First-principles data

r2SCAN run on Ba3Sr2Au2 in C2/m, 197Au Mössbauer spectrum finished: gold quadrupole splitting Δ = 0.64 mm/s, main component V_zz of the EFG tensor at Au = 5.67 ×10²¹ V/m², quadrupole asymmetry parameter for gold = 0.66
r2SCAN run on NiAu2Zn4 in I4/mmm, 197Au Mössbauer spectrum finished: gold quadrupole splitting Δ = -0.60 mm/s, main component V_zz of the EFG tensor at Au = -5.65 ×10²¹ V/m², quadrupole asymmetry parameter for gold = 0.00
r²SCAN with spin–orbit coupling run on barium iron arsenide in I4/mmm finished: orbital magnetic moment of iron with spins along [1 −1 0] = 0.070 Bohr magnetons, orbital magnetic moment of iron with spins along c = 0.068 Bohr magnetons
r²SCAN with HSE06 band edges run on pseudowollastonite-type barium metagermanate, Co(Ge), site (0.12, 0.46, 0.25), multiplicity 8, Wyckoff letter f finished: emission FWHM at room temperature for hole capture in charge state -1 = 0.62 eV
r²SCAN with HSE06 band edges run on MgSn2O5 in Cmcm, Sb(Sn), under the most favorable growth conditions for the defect (remark: further charges may be stable) finished: midgap formation energy = -0.88 eV
r²SCAN with spin–orbit coupling run on Cr2Co9Ni in P4/mmm finished: magnetocrystalline anisotropy constant = -0.23 MJ/m³, magnetic anisotropy ΔE = -0.016 meV per magnetic atom
r2SCAN run on Ni2IrZn6 in P-3m1 finished: main component V_zz of the EFG tensor at Ir = -5.40 ×10²¹ V/m², quadrupole asymmetry parameter for iridium = 0.00
r²SCAN with spin–orbit coupling run on Mn2NbGa in P4/mmm finished: magnetocrystalline anisotropy constant = 0.92 MJ/m³, magnetic anisotropy ΔE = 0.17 meV per magnetic atom, μ₀H_a = 2.5 T, dimensionless magnetic hardness (κ) = 1.17, theoretical maximum energy product = 169 kJ/m³
r²SCAN+rVV10 run on K5AuBr4 in C2/m, 197Au Mössbauer spectrum finished: gold quadrupole splitting Δ = -0.08 mm/s, main component V_zz of the EFG tensor at Au = -0.68 ×10²¹ V/m², quadrupole asymmetry parameter for gold = 0.67
HSE06 with spin–orbit coupling run on alpha-SnS in Pnma finished: n_i(300 K) = 1.8e+13 cm^-3
HSE06 with spin–orbit coupling run on CsB3H8 in Cmcm, holes finished: maximum PF/τ at room temperature = 25 ×10¹⁰ W/(m K² s), maximum PF/τ at 600 K = 28 ×10¹⁰ W/(m K² s), maximum PF/τ at 900 K = 28 ×10¹⁰ W/(m K² s)
r²SCAN with spin–orbit coupling run on Mn2FeRu in F-43m finished: orbital magnetic moment of iron with spins along [1 −1 −1] = 0.065 Bohr magnetons, orbital magnetic moment of ruthenium with spins along [1 −1 −1] = 0.021 Bohr magnetons, orbital magnetic moment of iron with spins along [110] = 0.063 Bohr magnetons, orbital magnetic moment of ruthenium with spins along [110] = 0.005 Bohr magnetons
r²SCAN with HSE06 band edges run on indium mononitride, substitutional vanadium on the In site, atomic chemical potentials pinned by the products of host decomposition (remark: further charges may be stable; Its formation energy is below zero at every Fermi level, so either the crystal takes up this defect in bulk, or a competing phase that would limit it isn't listed) finished: ΔE_f(q = 0) with the Fermi energy at the VBM = -0.71 eV
r²SCAN with spin–orbit coupling run on fibrous red elemental phosphorus, p-type transport finished: maximum PF/τ at 600 K = 20 ×10¹⁰ W/(m K² s), maximum PF/τ at 900 K = 25 ×10¹⁰ W/(m K² s)
r²SCAN+rVV10 with HSE06 band edges run on Pbca ZnSb(100) on Pnma Sb2S3(101) (remark: this method missed its lab check) finished: conduction band offset (ZnSb relative to Sb2S3) = 0.49 eV
r²SCAN with spin–orbit coupling run on vanadium(IV) telluride in C2/m finished: magnetocrystalline anisotropy constant = 0.094 MJ/m³, magnetic anisotropy ΔE = 0.045 meV per magnetic atom
r2SCAN run on La7Pd2Zn in P4/mbm finished: worst-axis ρ_0λ = 37.3 ×10⁻¹⁶ Ω m²
HSE06 with spin–orbit coupling run on In0.3125Al0.4375Ga0.25N/GaN, pseudomorphic on GaN(10−10) (remark: this method failed a lab check: barrier for holes) finished: valence band offset (In0.3125Al0.4375Ga0.25N relative to GaN) = -0.066 eV
r2SCAN run on LiIr in P-6m2 finished: main component V_zz of the EFG tensor at Ir = 23.5 ×10²¹ V/m², quadrupole asymmetry parameter for iridium = 0.00
r²SCAN with spin–orbit coupling run on lithium metaplumbate in C2/c, p-type transport finished: maximum PF/τ at room temperature = 40 ×10¹⁰ W/(m K² s), maximum PF/τ at 600 K = 50 ×10¹⁰ W/(m K² s)
r²SCAN with hybrid band edges run on GaN with a Ba0.6Al0.4O1.2 overlayer (remark: a learned potential made the glass; this method missed its lab check) finished: valence band offset (GaN relative to Ba0.6Al0.4O1.2) = 0.209 eV
r2SCAN run on Mg5Pd4Au in P4/mmm finished: main component V_zz of the EFG tensor at Au = 2.25 ×10²¹ V/m², quadrupole asymmetry parameter for gold = 0.00, magnitude of C_Q(Au) = 29.7 MHz, highest NQR transition frequency for Au = 14.8 MHz
r²SCAN+rVV10 run on ZnInGaTe2Se2 in P1 finished: Zn root mean square displacement (1D RMSD) at 0 K = 0.050 angstrom, In root mean square displacement (1D RMSD) at 0 K = 0.042 angstrom, Ga root mean square displacement (1D RMSD) at 0 K = 0.046 angstrom, Te root mean square displacement (1D RMSD) at 0 K = 0.041 angstrom, Se root mean square displacement (1D RMSD) at 0 K = 0.045 angstrom
r2SCAN run on Sc2MoCr in P4mm finished: universal anisotropy index A^U = 0.99
r2SCAN run on W2Rh2Pt in C2/c finished: main component V_zz of the EFG tensor at Pt = 5.82 ×10²¹ V/m², quadrupole asymmetry parameter for platinum = 0.49
r²SCAN+rVV10 shifted to the HSE06 gap run on CsKBr2F2 in I4mm finished: Abbe coefficient = 21
r²SCAN+U+rVV10 run on NH4VO(PO4)·H2O in P21 finished: vib. entropy (50 K) = 12 J/(mol K)
r²SCAN+rVV10 with dielectric-dependent hybrid r²SCAN band edges run on tetragonal ZnGeP2 (101)/tetragonal CuAlSe2 (101), coincidence cell 2 (remark: this method missed its lab check) finished: valence band offset (ZnGeP2 relative to CuAlSe2) = 0.42 eV, conduction band offset (ZnGeP2 relative to CuAlSe2) = -0.26 eV
r²SCAN with spin–orbit coupling run on ZrNb3Fe8 in R3m finished: orbital magnetic moment of zirconium with spins along c = -0.015 Bohr magnetons, m_L(Zr) with spins along the a direction = -0.015 Bohr magnetons
HSE06 run on cubic diamond (carbon), As(C)–As(C) center finished: (+1/+2) CTL above the VBM = 3.50 eV, (+1/+2) CTL below the CBM = 1.80 eV
r2SCAN run on Zr5Pd in P4/mmm finished: number of electrons per f.u. not assigned to any atom = 0.17
r2SCAN run on PrIrGe2 in Immm, 193Ir Mössbauer spectrum finished: iridium quadrupole splitting Δ = -2.77 mm/s, main component V_zz of the EFG tensor at Ir = -16.0 ×10²¹ V/m², quadrupole asymmetry parameter for iridium = 0.87